When a tungsten dopant on a molybdenum site in BMo in C2/c (on 1 of 14 sublattice sites) is calculated with SevenNet-l3i5 (machine-learned potential), the substitutional energy is 0.18 eV. When a silver dopant on a zinc site in ordered Mg0.5Zn0.5O in P3m1 (on 1 of 9 sublattice sites) is calculated with MACE-MPA-0 (machine-learned potential), the substitutional energy is 3.09 eV. When C substituting for N (site 2 of 2) in ScAl5N6 in C2/m (1 in 18) is calculated with PBEsol (remark: doubtful), the substitutional energy is 4.47 eV. When Cu substituting for Pt in L11 PtPd in R-3m (1 in 16) is calculated with PET-OMAD-S (machine-learned potential), the substitutional energy is -0.05 eV. When a chlorine dopant on a selenium site in HfSe2 in P-3m1 (doped at 1 in 18, biaxially strained by -0.75% in the (0001) plane) is calculated with rev-vdW-DF2 (remark: doubtful: it includes the strain energy of another functional's geometry), the substitutional energy is -0.71 eV. We ran PBE+D3(BJ) on Ag substituting for Sn (site 2 of 2) in Cu2Cd3Sn3O8 in C2 (1 in 6) (remark: doubtful: it includes the strain energy of another functional's geometry) and found that its substitutional energy is 1.37 eV. We ran r²SCAN on a gallium dopant on a cadmium site (site 2 of 3) in ordered Mg0.25Cd0.75Te in R3m (on 1 of 12 sublattice sites) (remark: doubtful: it includes the strain energy of another functional's geometry) and found that its substitutional energy is 1.21 eV. We ran PBE on an indium dopant on a zinc site in Cu3Mg2Zn in R-3m (on 1 of 4 sublattice sites) (remark: doubtful) and found that its substitutional energy is 0.48 eV.